hybrid DFT (HSE06) run on near-interfacial oxygen vacancy in the Al₂O₃/Si(001) system, 0.2 Å into the amorphous Al2O3 from interface 1, the upper (001) face of Si against Al2O3, at a site bonded to 1 Al + 2 Si (remark: one site in one model; shallow levels aren't counted) finished: stable charge across the gap of Si = 0.00 e
r2SCAN + T-matrix and Boltzmann transport run on cubic indium(III) arsenide [F-43m], indium-site erbium, neutral point defects, number density 1·10²⁰ cm⁻³ (remark: this method missed its lab check; the host's gap nearly or wholly closes in this functional) finished: reduction of the lattice thermal conductivity at 300 K = 43 %, added thermal resistivity at 300 K = 32 m K/kW
DFT-LDA run on wurtzite-type AlN with dysprosium substituted on 8.33% of the cation sites, stress-free, one quasi-random Al44Dy4N48 cell, single domain (remark: not checked against measurements) finished: elastic constant C11 = 350 GPa, elastic constant C12 = 144 GPa, elastic constant C13 = 121 GPa, elastic constant C33 = 319 GPa, elastic constant C44 = 103 GPa
transition-state theory on optB88-vdW//r2SCAN+rVV10 run on bare Co(0001), tricarbonyl(trimethylenemethane)ruthenium adsorbed on a full inhibitor layer of aniline (bound by aniline → C6H6N* + ½ H2; 2.0 per nm²), 1.47 nm² cell, gas at 10 Pa (remark: not checked against measurements; it binds more strongly between the inhibitors; rates may be too high at low temperature; the inhibitors move aside, over an unknown barrier; with estimated vibrations) finished: log10 of the equilibrium fractional coverage by the intact molecule, ignoring reactions (250 °C) = -9.3
rev-vdW-DF2 run on Si-terminated PtSi(011) bearing a CH₂CHCH₂ adlayer (axes b < a < c), 1.58 nm² cell finished: work function (0.6 per nm²) = 4.69 eV, mean Bader charge per adsorbate (0.6 per nm²) = -1.17 e, work function (1.9 per nm²) = 4.10 eV, mean Bader charge per adsorbate (1.9 per nm²) = -1.22 e, work function (2.5 per nm²) = 3.85 eV, mean Bader charge per adsorbate (2.5 per nm²) = -1.24 e
B2GP-PLYP-D3(BJ)//ωB97X-D3(BJ) run on gas-phase dissociative electron attachment e⁻ + Al(dmae) → Al + dmae⁻, dmae: 2-dimethylaminoethoxo (remark: not checked against measurements) finished: thermochemical threshold energy at 0 K = 3.56 eV
optB88-vdW//r2SCAN+rVV10 run on amorphous SiO₂ film surface with an areal OH density of 4.1/nm², MoO2Cl2 adsorbed on a full inhibitor layer of acetylacetone (enol) (bound by Hacac → C5H7O2* + H*; 0.7 per nm²), 1.45 nm² cell (remark: not checked against measurements; one patch of a glass that a learned potential made; the slab has a lower form) finished: molecular adsorption energy (negative if bound) = -1.05 eV
RPBE on rescaled rev-vdW-DF2 geometries run on Ga in place of one Si atom 2.7 Å below the Si-terminated hexagonal MoSi2(10-11) surface (remark: the same calculation in rev-vdW-DF2 missed its lab check on pure metals) finished: substitution energy (Ga taken from gaseous GaH3 minus 3/2 H2, Si returned to solid Si) = -0.58 eV, segregation energy (from the like site 4.5 Å deep, negative if this site is favored) = 0.00 eV
DFT (r2SCAN) run on Sn substituting for Ni at the Σ5 (310)[001] symmetric tilt grain boundary in CsCl-type NiAl, one solute atom per 0.78 nm² (remark: not checked against measurements) finished: segregation energy from a substitutional site in bulk NiAl (negative if bound) (most stable site) = -1.82 eV
r2SCAN-D4/SMD//B3LYP-D4 with no outer waters run on aqueous equilibrium [MoO(O2)2(OH)]⁻ + H2O2 ⇌ [MoO(HO2)(O2)2(H2O)]⁻, ligand, in any protonation state: peroxide (remark: not checked against measurements, and ωB97M-V/SMD's mean absolute error on binding constants is 8.1 log units) finished: log10 of the equilibrium constant at 25 °C = 0.3
r2SCAN+rVV10 run on amorphous Ta₂O₅ film surface with an areal OH density of 4.7/nm², reaction O-H* + Ru(EtCp)2 → O-Ru(EtCp)* + EtCpH (Ru(EtCp)2 = bis(ethylcyclopentadienyl)ruthenium) at a full inhibitor layer of trimethoxy(propyl)silane (bound by Si(nPr)(OMe)3 + H* → SiC5H13O2* + CH4O; 1.6 per nm²), 1.27 nm² cell (remark: an unconfirmed saddle; one patch of a glass that a learned potential made; the slab has a lower form) finished: Bader charge of the reacting O atom at the transition state = -1.11 e, Bader charge of the reacting H atom at the transition state = 0.08 e, Bader charge of the reacting Ru atom at the transition state = 0.81 e, Bader charge of the reacting C atom at the transition state = -0.01 e
DFT (r2SCAN) run on cubic titanium mononitride (TiN) [Fm3̄m, cubic], in compression along [111], other stresses relaxed finished: volume change (at 21% compressive strain) = -7.5 %, volume change (at 22% compressive strain) = -7.5 %
rev-vdW-DF2//r2SCAN+rVV10 run on amorphous HfO₂ film surface with an areal OH density of 6.7/nm², reaction O-H* + Ru(EtCp)2 → O-Ru(EtCp)* + EtCpH (Ru(EtCp)2 = bis(ethylcyclopentadienyl)ruthenium), 1.19 nm² cell (remark: not checked against measurements; one patch of a glass that a learned potential made) finished: reaction energy (from the separated reactants to the adsorbed products) = 0.07 eV, reaction energy (from the separated reactants to the separated products) = 1.40 eV, reaction energy (from the separated reactants to the separated products, with the surface annealed) = 1.32 eV, desorption energy of the gaseous product = 1.33 eV
r2SCAN-D4/SMD//B3LYP-D4 run on H₃PO₄-induced Si-Br cleavage in Si(SiH₃)₃-Br (halogen-etched Si cluster model, aqueous), 3 further explicit waters, etchant at 1 mol/L, associative path (remark: this method missed its lab check; rough, as its top isn't a saddle) finished: Gibbs energy barrier at 25 °C (largest rise from the reactants or any minimum reached first) = 50.7 kJ/mol, log10 of the Eyring rate per bond in s⁻¹ (25 °C, 1 mol/L of etchant) = 3.9
ωB97M-V/SMD//B3LYP-D4 with no outer waters run on [Fe(C₅H₇O₂)(H₂O)₄]⁺ in aqueous solution, octahedral, quintet, ligand bound by 2 carbonyl O; ligand, in any protonation state: acetylacetonate finished: HOMO energy = -8.371 eV, LUMO energy (may be a diffuse state) = 0.506 eV, continuum solvation energy = -283.9 kJ/mol, dipole moment (about the center of mass) = 6.39 D
PBEsol on HSE06 geometries run on θ-aluminium oxide [C2/m, monoclinic], Al vacancy (V(Al)), charge -1, spin 1, on the Al site with 4 O at a mean 1.77 Å, about C2h symmetry, nucleus: Al with 4 O at 1.75 to 1.80 Å, 4.33 Å from the atom with the most spin, mean of 4 alike finished: quadrupole coupling eQVzz/h of ²⁷Al = 5.49 MHz, net spin on the atom (in its Voronoi cell) = 0.001 electrons